Simulation summary

Ag<sub>6</sub>HgIn [Amm2]; DFT-r2SCAN; crystallographic density D<sub>x</sub>: 10.91 g/cm3; decomposition energy (negative if stable): 8 meV/atom; atomization energy per atom: 2.53 eV atom⁻¹; total DOS at the Fermi energy: 0.29 per eV per atom
Sr<sub>23</sub>PbHf<sub>4</sub>O<sub>32</sub> [Cmmm]; DFT-r2SCAN; crystallographic density D<sub>x</sub>: 5.50 g/cm3; decomposition energy (negative if stable): 32 meV/atom; atomization energy per atom: 5.79 eV atom⁻¹
Sr<sub>2</sub>RuNbO<sub>6</sub> [P2<sub>1</sub>/c]; DFT-r2SCAN; crystallographic density D<sub>x</sub>: 6.14 g/cm3; decomposition energy (negative if stable): 5 meV/atom; atomization energy per atom: 6.03 eV atom⁻¹
SnSb<sub>2</sub>Te<sub>4</sub> [R-3m]; rev-vdW-DF2; crystallographic density D<sub>x</sub>: 6.35 g/cm3; decomposition energy (negative if stable): 1 meV/atom; vs measured: density = 6.493 g/cm³ (trigonal, calculated from lattice parameters)
LaMn6Sn6 [P6/mmm]; DFT-r2SCAN; crystallographic density D<sub>x</sub>: 7.34 g/cm3; decomposition energy (negative if stable): 31 meV/atom; atomization energy per atom: 3.49 eV atom⁻¹; total DOS at the Fermi energy: 0.62 per eV per atom
Ba3LaO4 [C2/m]; DFT-r2SCAN; crystallographic density D<sub>x</sub>: 6.31 g/cm3; decomposition energy (negative if stable): 26 meV/atom; total DOS at the Fermi energy: 0.22 per eV per atom
Ta54B [P4/mmm], no spin; DFT-r2SCAN; crystallographic density D<sub>x</sub>: 16.49 g/cm3; atomization energy per atom: 7.93 eV atom⁻¹; total DOS at the Fermi energy: 1.166 per eV per atom
Hf<sub>5</sub>NbN<sub>6</sub> [C2/m]; DFT-PBEsol; crystallographic density D<sub>x</sub>: 13.13 g/cm3; decomposition energy (negative if stable): 28 meV/atom; total DOS at the Fermi energy: 0.29 per eV per atom
alpha-N<sub>2</sub>O<sub>4</sub>; r²SCAN+rVV10; crystallographic density D<sub>x</sub>: 2.09 g/cm3; decomposition energy (negative if stable): -65 meV/atom; atomization energy per atom: 3.73 eV atom⁻¹; vs measured: density = 1.979 g/cm³ (solid, 78 K)
VSb<sub>7</sub>As<sub>24</sub>Te<sub>48</sub> [Cm]; r²SCAN+rVV10; crystallographic density D<sub>x</sub>: 5.91 g/cm3; decomposition energy (negative if stable): 29 meV/atom; atomization energy per atom: 2.75 eV atom⁻¹
Th<sub>2</sub>CBr<sub>3</sub> [C2/m]; r²SCAN+rVV10; crystallographic density D<sub>x</sub>: 6.97 g/cm3; decomposition energy (negative if stable): 5 meV/atom; atomization energy per atom: 5.64 eV atom⁻¹
Nb<sub>10</sub>C<sub>7</sub> [C2/m]; DFT (LDA); crystallographic density D<sub>x</sub>: 7.91 g/cm3; decomposition energy (negative if stable): 43 meV/atom; total DOS at the Fermi energy: 0.36 per eV per atom
Sc<sub>11</sub>Nb<sub>3</sub>O<sub>24</sub> [P1]; DFT-r2SCAN; crystallographic density D<sub>x</sub>: 4.45 g/cm3; decomposition energy (negative if stable): 8 meV/atom; atomization energy per atom: 7.08 eV atom⁻¹
CsTb2Ag3Se5 [Cmcm]; r²SCAN+rVV10; crystallographic density D<sub>x</sub>: 6.78 g/cm3; decomposition energy (negative if stable): -22 meV/atom
Dy<sub>5</sub>Zn<sub>3</sub> [I4/mcm]; DFT-r2SCAN; crystallographic density D<sub>x</sub>: 8.33 g/cm3; decomposition energy (negative if stable): 47 meV/atom; total DOS at the Fermi energy: 0.69 per eV per atom
Ag<sub>2</sub>Te<sub>2</sub>Se [R-3m]; r²SCAN+rVV10; crystallographic density D<sub>x</sub>: 7.07 g/cm3; decomposition energy (negative if stable): 70 meV/atom; atomization energy per atom: 2.81 eV atom⁻¹; total DOS at the Fermi energy: 0.48 per eV per atom
CoIrSb<sub>4</sub>C<sub>6</sub>O<sub>6</sub>F<sub>26</sub> [P1]; r²SCAN+rVV10; crystallographic density D<sub>x</sub>: 3.57 g/cm3; decomposition energy (negative if stable): 151 meV/atom; atomization energy per atom: 4.40 eV atom⁻¹
RaMo(PO<sub>4</sub>)<sub>2</sub> [P-1]; r²SCAN+U; crystallographic density D<sub>x</sub>: 4.82 g/cm3; decomposition energy (negative if stable): -20 meV/atom
In<sub>2</sub>MoO<sub>6</sub> [P321]; r²SCAN+rVV10; crystallographic density D<sub>x</sub>: 6.43 g/cm3; decomposition energy (negative if stable): 17 meV/atom; atomization energy per atom: 5.10 eV atom⁻¹
Mg<sub>3</sub>Ni<sub>2</sub>Al<sub>9</sub> [Immm]; r²SCAN+rVV10; crystallographic density D<sub>x</sub>: 3.12 g/cm3; decomposition energy (negative if stable): 116 meV/atom; atomization energy per atom: 3.62 eV atom⁻¹; total DOS at the Fermi energy: 0.29 per eV per atom
Cd<sub>4</sub>MnIn<sub>2</sub>Te<sub>8</sub> [I-4m2]; r²SCAN+rVV10; crystallographic density D<sub>x</sub>: 5.66 g/cm3; decomposition energy (negative if stable): 13 meV/atom; atomization energy per atom: 2.76 eV atom⁻¹
La<sub>2</sub>Ga<sub>4</sub>O<sub>9</sub> [C2/m], nonmagnetic calculation; DFT-r2SCAN; crystallographic density D<sub>x</sub>: 5.87 g/cm3; atomization energy per atom: 5.59 eV atom⁻¹
La12Ni6O25 [C222]; DFT-r2SCAN; crystallographic density D<sub>x</sub>: 7.05 g/cm3; decomposition energy (negative if stable): 23 meV/atom; atomization energy per atom: 6.32 eV atom⁻¹; total DOS at the Fermi energy: 0.06 per eV per atom
Cu4S3I [Pmn21]; r²SCAN+rVV10; crystallographic density D<sub>x</sub>: 5.18 g/cm3; decomposition energy (negative if stable): 25 meV/atom; atomization energy per atom: 3.65 eV atom⁻¹; total DOS at the Fermi energy: 0.74 per eV per atom